PBEsol run on Al2GaIn3P6 in P3m1, No. 156 (remark: without LO-TO splitting) finished: top zone-centre optical mode = 445 cm⁻¹
r2SCAN run on Al4P3Sb in Amm2, No. 38, -2.4% uniaxial strain along [100] (remark: without LO-TO splitting) finished: top zone-centre optical mode = 436 cm⁻¹
PBEsol run on BaMnWO6 in P312, -2% uniaxial strain along [11-20] (remark: without LO-TO splitting) finished: top zone-centre optical mode = 786 cm⁻¹
LDA run on PbCaTe2 in P4/mmm, No. 123 (remark: without LO-TO splitting) finished: top zone-centre optical mode = 166 cm⁻¹
MACE-MPA-0 (machine-learned potential) run on HgSbOSe in C2 (remark: doubtful; without LO-TO splitting) finished: top zone-centre optical mode = 513 cm⁻¹
r2SCAN run on ZnNi3C in Pm-3m, No. 221, -0.8% biaxial strain in the (001) plane (remark: without LO-TO splitting) finished: top zone-centre optical mode = 632 cm⁻¹
LDA run on Pb3MgS4 in P3m1, No. 156 (remark: without LO-TO splitting) finished: top zone-centre optical mode = 346 cm⁻¹
PET-OMAD-S (machine-learned potential) run on SrScCuTe3 in Cmcm (remark: without LO-TO splitting) finished: top zone-centre optical mode = 221 cm⁻¹